formula & case & theory & remark & log10 of the rate constant from the adsorbed state in s⁻¹ at 250 °C \\
\hline
bare Mo(110) & reaction Ru(EtCp)2 → Ru(EtCp)* + EtCp* (Ru(EtCp)2 = bis(ethylcyclopentadienyl)ruthenium), 1.12 nm² cell, gas at 10 Pa & transition-state theory on rev-vdW-DF2//r²SCAN+rVV10 & this method missed its lab check on sticking probabilities; a higher saddle may lie on the way; crowded by its periodic images; the adsorbed molecule has a nearly broken bond; with estimated vibrations & 5.2 \\
amorphous HfO2 with 6.7 OH/nm² & reaction [C6H5N]H* + Hf(NMe2)4 → [C6H5N]Hf(NMe2)3* + HNMe2 (Hf(NMe2)4 = tetrakis(dimethylamido)hafnium) at a full inhibitor layer of aniline (bound by aniline + OH* → C6H6N* + H2O; 4.2 per nm²), less one molecule per cell,, 1.19 nm² cell, gas at 10 Pa & transition-state theory on optB88-vdW//r²SCAN+rVV10 & not checked against measurements; one patch of a glass that a learned potential made; with estimated vibrations & -2.6 \\
amorphous SiO2 with 4.1 OH/nm² & reaction [C2H3O2]* + HfCl4 → Cl* + [C2H3O2]HfCl3 at a full inhibitor layer of acetic acid (bound by AcOH + OH* → C2H3O2* + H2O; 3.4 per nm²), less one molecule per cell,, 1.45 nm² cell, gas at 10 Pa & transition-state theory on HSE06-D3(BJ)//r²SCAN+rVV10 & not checked against measurements; one patch of a glass that a learned potential made; the slab has a lower form; with estimated vibrations & -1.6 \\
amorphous Si3N4 with 4.3 NH2 and 4.3 NH per nm² & reaction [CHO2]* + Hf(NMe2)4 → NMe2* + [CHO2]Hf(NMe2)3 (Hf(NMe2)4 = tetrakis(dimethylamido)hafnium) at a full inhibitor layer of HCOOH (bound by HCOOH + NH2* → CHO2* + NH3; 4.3 per nm²), less one molecule per cell,, 1.16 nm² cell, gas at 10 Pa & transition-state theory on ωB97M-V//r²SCAN+rVV10 & not checked against measurements; an unconfirmed saddle; its edge-sharing tetrahedra may be unusually reactive; one patch of a glass that a learned potential made; the slab has a lower form; with estimated vibrations & 4.2 \\
amorphous Al2O3 with 7.2 OH/nm² & reaction Mo(CO)6 → Mo(CO)5* + CO at a full inhibitor layer of benzenethiol (bound by PhSH + OH* → C6H5S* + H2O; 2.7 per nm²), less one molecule per cell,, 1.11 nm² cell, gas at 10 Pa & transition-state theory on HSE06-D3(BJ)//r²SCAN+rVV10 & not checked against measurements; one patch of a glass that a learned potential made; the slab has a lower form; with estimated vibrations & -2.8 \\
H-terminated Si(100)-(2×1), one H per surface dimer atom & reaction Si-H* + BuSH → Si-SBu* + H2 (BuSH = butanethiol), 1.18 nm² cell, gas at 10 Pa & transition-state theory on rev-vdW-DF2//r²SCAN+rVV10 & this method missed its lab check on sticking probabilities; with estimated vibrations & -2.2 \\
bare TiN(100) slab & reaction [C2F3O2]* + Ru(tmm)(CO)3 → [C2F3O2]Ru(tmm)(CO)2* + CO (Ru(tmm)(CO)3 = tricarbonyl(trimethylenemethane)ruthenium) at a full inhibitor layer of CF3COOH (bound by CF3COOH → C2O2F3* + ½ H2; 5.6 per nm²), 1.78 nm² cell, gas at 10 Pa & transition-state theory on rev-vdW-DF2//r²SCAN+rVV10 & not checked against measurements; from a constrained structure, not a true saddle; its electronic state is in doubt; with estimated vibrations & -66.9 \\
bare Ru(0001) & reaction [C4H7O]* + Hf(NEtMe)4 → NEtMe* + [C4H7O]Hf(NEtMe)3* (Hf(NEtMe)4 = tetrakis(ethylmethylamido)hafnium) at a full inhibitor layer of butanal (bound by butanal → C4H7O* + ½ H2; 3.8 per nm²), less one molecule per cell,, 1.57 nm² cell, gas at 10 Pa & transition-state theory on rev-vdW-DF2//r²SCAN+rVV10 & not checked against measurements; with estimated vibrations & -0.5 \\
clean Cu(111) & reaction [C2HN3]H* + RuO4 → [C2HN3]ORuO2(OH)* at a full inhibitor layer of 1,2,4-triazole (bound by triazole → C2H2N3* + ½ H2; 5.4 per nm²), 1.48 nm² cell, gas at 10 Pa & transition-state theory on rev-vdW-DF2//r²SCAN+rVV10 & not checked against measurements; from a constrained structure, not a true saddle; with estimated vibrations & -0.3 \\
amorphous WO3 with an OH density of 4.1 nm⁻², as a model of native W oxide & reaction RuCp2 → C10H9Ru* + H* (by C-H scission; RuCp2 = bis(cyclopentadienyl)ruthenium), 1.46 nm² cell, gas at 10 Pa & transition-state theory on HSE06-D3(BJ)//r²SCAN+rVV10 & r2SCAN+rVV10 missed its lab check on sticking probabilities; one patch of a glass that a learned potential made; with estimated vibrations & -0.8 \\
clean W(110) & reaction Ru(EtCp)2 → Ru(EtCp)* + EtCp* (Ru(EtCp)2 = bis(ethylcyclopentadienyl)ruthenium), 1.13 nm² cell, gas at 10 Pa & transition-state theory on optB88-vdW//r²SCAN+rVV10 & r2SCAN+rVV10 missed its lab check on sticking probabilities; a higher saddle may lie on the way; crowded by its periodic images; the adsorbed molecule has a nearly broken bond; with estimated vibrations & 6.1 \\
bare NiAl(110) slab & reaction HfCl4 → HfCl3* + Cl* at a full inhibitor layer of aniline (bound by aniline → C6H6N* + ½ H2; 4.3 per nm²), less one molecule per cell,, 0.92 nm² cell, gas at 10 Pa & transition-state theory on optB88-vdW//r²SCAN+rVV10 & not checked against measurements; from a constrained structure, not a true saddle; the top may be a constrained point on the way into the layer; with estimated vibrations & 6.2 \\
clean Pt(111) & reaction Ru(PhEt)(Et-chd) → C16H21Ru* + H* (by C-H scission; Ru(PhEt)(Et-chd) = (1-ethyl-1,4-cyclohexadiene)(ethylbenzene)ruthenium), 1.07 nm² cell, gas at 10 Pa & transition-state theory on optB88-vdW//r²SCAN+rVV10 & r2SCAN+rVV10 missed its lab check on sticking probabilities; crowded by its periodic images; its electronic state is in doubt; the adsorbed molecule has a nearly broken bond; with estimated vibrations & 3.6 \\
hydroxylated m-ZrO2(-111) slab carrying 4.5 bridging OH per nm² & reaction O-H* + HfCl4 → O-HfCl3* + HCl at a full inhibitor layer of (dimethylamino)trimethylsilane (bound by SiMe3(NMe2) + H* → SiC3H9* + C2H7N; 3.0 per nm²), 1.33 nm² cell, gas at 10 Pa & transition-state theory on ωB97M-V//r²SCAN+rVV10 & not checked against measurements; a higher saddle may lie on the way; from a constrained structure, not a true saddle; the true top may be higher; with estimated vibrations & 3.9 \\